First-principles data

Task: estimate the RPBE result for scandium solute at the Σ5 (210)[001] coincidence-site-lattice symmetric tilt boundary in bcc molybdenum (one impurity atom per 0.89 nm²) (remark: only its sign in r2SCAN was checked against measurements).
Answer: Rice-Wang change in work of separation per solute atom, solute at its most stable site on either fracture surface (negative if embrittling) -1.02 eV